At the r²SCAN + spin-orbit coupling level, Na2Li2CeO4 in C2/m shows an energy separation of the spin-split valence bands of 0.00 meV, a linear spin-splitting coefficient for holes of 0.00 eV Å, a spin splitting ΔCB of 0.00 meV and a linear spin-splitting coefficient of the conduction band of 0.00 eV Å.
At the r²SCAN + spin-orbit coupling level, Tl2(HF2)F in Immm shows an energy separation of the spin-split valence bands of 0.00 meV, a linear spin-splitting coefficient for holes of 0.00 eV Å, a spin splitting ΔCB of 0.00 meV and a linear spin-splitting coefficient of the conduction band of 0.00 eV Å.
According to r²SCAN + spin-orbit coupling, Na2ZnSiS4 in I-4 has an energy separation of the spin-split valence bands of 0.00 meV and a spin splitting ΔCB of 0.00 meV.
At the r²SCAN + spin-orbit coupling level, CdZn2(PO4)2 in P-1 shows an energy separation of the spin-split valence bands of 0.00 meV, a linear spin-splitting coefficient for holes of 0.00 eV Å, a spin splitting ΔCB of 0.00 meV and a linear spin-splitting coefficient of the conduction band of 0.00 eV Å.
According to r²SCAN + spin-orbit coupling, ordered Cs2Rb0.5K0.5Sb in P-6m2 has an energy separation of the spin-split valence bands of 5 meV, a linear spin-splitting coefficient for holes of 0.12 eV Å and a spin splitting ΔCB of 0.00 meV.
At the r²SCAN + spin-orbit coupling level, Ag4TiTe4 in I-42m shows an energy separation of the spin-split valence bands of 150 meV, a linear spin-splitting coefficient for holes of 1.2 eV Å and a spin splitting ΔCB of 23 meV.
According to r²SCAN + spin-orbit coupling, SiH2 in P21/m has an energy separation of the spin-split valence bands of 0.00 meV, a linear spin-splitting coefficient for holes of 0.00 eV Å, a spin splitting ΔCB of 0.00 meV and a linear spin-splitting coefficient of the conduction band of 0.00 eV Å.
According to r²SCAN + spin-orbit coupling, BaPb2Br6 in P-31m has an energy separation of the spin-split valence bands of 0.00 meV, a linear spin-splitting coefficient for holes of 0.00 eV Å, a spin splitting ΔCB of 0.00 meV and a linear spin-splitting coefficient of the conduction band of 0.00 eV Å.
At the r²SCAN + spin-orbit coupling level, NaBiWMoO8 in I-4 shows an energy separation of the spin-split valence bands of 53 meV and a spin splitting ΔCB of 160 meV.
At the r²SCAN + spin-orbit coupling level, Rb2KPaO4 in P2/m shows an energy separation of the spin-split valence bands of 0.00 meV, a linear spin-splitting coefficient for holes of 0.00 eV Å, a spin splitting ΔCB of 0.00 meV and a linear spin-splitting coefficient of the conduction band of 0.00 eV Å.
According to r²SCAN + spin-orbit coupling, Cs2Zr(BO3)2 in R-3m has an energy separation of the spin-split valence bands of 0.00 meV, a linear spin-splitting coefficient for holes of 0.00 eV Å, a spin splitting ΔCB of 0.00 meV and a linear spin-splitting coefficient of the conduction band of 0.00 eV Å.
At the r²SCAN + spin-orbit coupling level, C6H12F6N2OSi in P21 shows an energy separation of the spin-split valence bands of 0.00 meV and a spin splitting ΔCB of 0.00 meV.
According to r²SCAN + spin-orbit coupling, CaAgScTe3 in C2/m has an energy separation of the spin-split valence bands of 0.00 meV, a linear spin-splitting coefficient for holes of 0.00 eV Å, a spin splitting ΔCB of 0.00 meV and a linear spin-splitting coefficient of the conduction band of 0.00 eV Å.
According to r²SCAN + spin-orbit coupling, C6H16N2S4W in P-1 has an energy separation of the spin-split valence bands of 0.00 meV, a linear spin-splitting coefficient for holes of 0.00 eV Å, a spin splitting ΔCB of 0.00 meV and a linear spin-splitting coefficient of the conduction band of 0.00 eV Å.
At the r²SCAN + spin-orbit coupling level, ordered CaMgGe0.5Si0.5 in P4mm shows an energy separation of the spin-split valence bands of 0.00 meV and a spin splitting ΔCB of 0.00 meV.
At the r²SCAN + spin-orbit coupling level, BaYCuTe3 in P21/m shows an energy separation of the spin-split valence bands of 0.00 meV, a linear spin-splitting coefficient for holes of 0.00 eV Å, a spin splitting ΔCB of 0.00 meV and a linear spin-splitting coefficient of the conduction band of 0.00 eV Å.
According to r²SCAN + spin-orbit coupling, SrCa2SnTe4 in P2/m has an energy separation of the spin-split valence bands of 0.00 meV, a linear spin-splitting coefficient for holes of 0.00 eV Å, a spin splitting ΔCB of 0.00 meV and a linear spin-splitting coefficient of the conduction band of 0.00 eV Å.
According to r²SCAN + spin-orbit coupling, alpha-Ca2P2O7 has an energy separation of the spin-split valence bands of 0.00 meV, a linear spin-splitting coefficient for holes of 0.00 eV Å, a spin splitting ΔCB of 0.00 meV and a linear spin-splitting coefficient of the conduction band of 0.00 eV Å.
According to r²SCAN + spin-orbit coupling, GaSbTe3 in P21/m has an energy separation of the spin-split valence bands of 0.00 meV, a linear spin-splitting coefficient for holes of 0.00 eV Å, a spin splitting ΔCB of 0.00 meV and a linear spin-splitting coefficient of the conduction band of 0.00 eV Å.
According to r²SCAN + spin-orbit coupling, SbICl4 in P1 has an energy separation of the spin-split valence bands of 67 meV, a spin splitting ΔCB of 95 meV and a linear spin-splitting coefficient of the conduction band of 1.8 eV Å.
According to r²SCAN + spin-orbit coupling, Rb2YGaBr6 in P21/c has an energy separation of the spin-split valence bands of 0.00 meV, a linear spin-splitting coefficient for holes of 0.00 eV Å, a spin splitting ΔCB of 0.00 meV and a linear spin-splitting coefficient of the conduction band of 0.00 eV Å.
At the r²SCAN + spin-orbit coupling level, La8Ga2Ti2O19 in Pm shows an energy separation of the spin-split valence bands of 27 meV and a spin splitting ΔCB of 0.00 meV.
According to r²SCAN + spin-orbit coupling, K3ThF7 in Cm has an energy separation of the spin-split valence bands of 23 meV, a linear spin-splitting coefficient for holes of 0.15 eV Å and a spin splitting ΔCB of 0.00 meV.
At the r²SCAN + spin-orbit coupling level, Cs2Ce2Se5 in Cmce shows an energy separation of the spin-split valence bands of 0.00 meV, a linear spin-splitting coefficient for holes of 0.00 eV Å, a spin splitting ΔCB of 0.00 meV and a linear spin-splitting coefficient of the conduction band of 0.00 eV Å.
According to r²SCAN + spin-orbit coupling, YAgMo2O8 in C2/m has an energy separation of the spin-split valence bands of 0.00 meV, a linear spin-splitting coefficient for holes of 0.00 eV Å, a spin splitting ΔCB of 0.00 meV and a linear spin-splitting coefficient of the conduction band of 0.00 eV Å.
According to r²SCAN + spin-orbit coupling, BaAg2SiTeS3 in Cm has an energy separation of the spin-split valence bands of 0.00 meV, a linear spin-splitting coefficient for holes of 0.15 eV Å and a spin splitting ΔCB of 0.00 meV.
At the r²SCAN + spin-orbit coupling level, Al2O3 in R3m shows an energy separation of the spin-split valence bands of 0.00 meV and a spin splitting ΔCB of 0.00 meV.
At the r²SCAN + spin-orbit coupling level, C9H7N3 in P-1 shows an energy separation of the spin-split valence bands of 0.00 meV, a linear spin-splitting coefficient for holes of 0.00 eV Å, a spin splitting ΔCB of 0.00 meV and a linear spin-splitting coefficient of the conduction band of 0.00 eV Å.
According to r²SCAN + spin-orbit coupling, RbAlS3 in Cc has an energy separation of the spin-split valence bands of 0.00 meV and a spin splitting ΔCB of 6 meV.
At the r²SCAN + spin-orbit coupling level, NbHSe2 in R3m shows an energy separation of the spin-split valence bands of 2 meV and a spin splitting ΔCB of 12 meV.
According to r²SCAN + spin-orbit coupling, CsMgCl3 in P63/mmc has an energy separation of the spin-split valence bands of 0.00 meV, a linear spin-splitting coefficient for holes of 0.00 eV Å, a spin splitting ΔCB of 0.00 meV and a linear spin-splitting coefficient of the conduction band of 0.00 eV Å.
According to r²SCAN + spin-orbit coupling, PtTeBr2 in P-1 has an energy separation of the spin-split valence bands of 0.00 meV, a linear spin-splitting coefficient for holes of 0.00 eV Å, a spin splitting ΔCB of 0.00 meV and a linear spin-splitting coefficient of the conduction band of 0.00 eV Å.